Within r2SCAN meta-GGA, hexagonal CaNi₃PdB (P6/mmm) is found to have a reflectance (450 nm) of 51 %, a reflectance (550 nm) of 56 %, a reflectance (633 nm) of 57 % and a reflectance (650 nm) of 56 %. monoclinic Na₃Tb₂TmS₆ (C2/m) was studied in r2SCAN meta-GGA, where its electron density of states mass equals 1.4 m_e, its effective density of conduction states at 300 K equals 4.1e+19 per cm³, its distance to the next conduction band equals 0.41 eV, its hole mass equals 1.0 m_e, its hole density of states mass equals 2.0 m_e and its effective density of valence states at 300 K equals 7.1e+19 per cm³. Within r2SCAN meta-GGA, ScNi2B2C (I4/mmm) is found to have an elastic constant (C11) of 291 GPa, an elastic constant (C12) of 195 GPa, an elastic constant (C13) of 134 GPa, an elastic constant (C33) of 387 GPa, an elastic constant (C44) of 55.2 GPa and an elastic constant (C66) of 159 GPa. Within r2SCAN meta-GGA, tetragonal MgNb₂Ir₃ (P4/mmm) is found to have a states at the Fermi level of 0.78 per eV per atom. Within r²SCAN+rVV10, Y4PtTe2Se (P2/m) is found to have a theoretical band gap of 0.00 eV. monoclinic YScW₂C₃ (Cm) was studied in r2SCAN meta-GGA, where its elastic constant (C11) equals 307 GPa, its elastic constant (C12) equals 107 GPa, its elastic constant (C13) equals 151 GPa, its elastic constant (C22) equals 317 GPa, its elastic constant (C23) equals 71.5 GPa and its elastic constant (C33) equals 418 GPa. Within r²SCAN with spin–orbit coupling, Cs4La3YS8 (R-3m) is found to have a valence spin splitting of 0.00 meV, a valence spin splitting coefficient α of 0.00 eV Å, a conduction spin splitting of 0.00 meV and a conduction spin splitting coefficient α of 0.00 eV Å. HfFe4Cu (F-43m) was studied in r2SCAN meta-GGA, where its plasma frequency equals 3.55 eV, its rms Fermi velocity equals 4.22 ×10⁵ m/s, its resistivity times mean free path equals 18.8 ×10⁻¹⁶ Ω m² and its spin polarisation of current equals 54 %. monoclinic Y₂Bi₂O₇ (Cm) was studied in HSE06 hybrid DFT, where its theoretical least direct gap equals 2.95 eV, its theoretical band gap with spin-orbit coupling equals 2.78 eV and its theoretical least direct gap with spin-orbit coupling equals 2.97 eV. triclinic CaC₂O₄·3H₂O (P1̄) was studied in r²SCAN+rVV10, where its electron mass (at 26° from [1−1−1]) equals 5.3 m_e, its electron mass (at 21° from [01−1]) equals 7.6 m_e and its electron mass (at 16° from a) equals 17 m_e. monoclinic Li₄Mn₃Fe₃Te₂O₁₆ (Cm) was studied in r²SCAN+U, where its electrons per atom (filled shells, Mn 3d) equals 5.0, its band centre from the valence band top (filled shells, Mn 3d) equals -4.31 eV, its electrons per atom (filled shells, Fe 3d) equals 5.8, its band centre from the valence band top (filled shells, Fe 3d) equals -5.95 eV, its electrons per atom (filled shells, Te 5s) equals 0.7 and its band centre from the valence band top (filled shells, Te 5s) equals -11.61 eV. Within r²SCAN+rVV10, rhombohedral MgMnTe₂ (R3m) is found to have an energy of formation of -0.78 eV per atom. Within r²SCAN+rVV10, monoclinic Y₅SbTe₅ (C2/m) is found to have a permittivity at 633 nm (ε1) of 6.8 and a permittivity at 633 nm (ε2) of 2.8. RbNa5P2 (Immm) was studied in r²SCAN+rVV10, where its volume equals 29.6 Å³ per atom. Mn5Co6Al (Cmmm) was studied in r2SCAN meta-GGA, where its electrons per atom (filled shells, Mn 3d) equals 5.8, its band centre from the Fermi level (filled shells, Mn 3d) equals -2.13 eV, its electrons per atom (filled shells, Co 3d) equals 7.9, its band centre from the Fermi level (filled shells, Co 3d) equals -1.80 eV, its electrons per atom (filled shells, Al 3p) equals 2.7 and its band centre from the Fermi level (filled shells, Al 3p) equals -3.54 eV. Within r2SCAN meta-GGA, cubic Ti₃Ir (Fm3̄m) is found to have a theoretical band gap with spin-orbit coupling of 0.00 eV. In experiments on Ti3Ir (A15, Pm-3n), the band gap is 0 eV (a metal, no gap).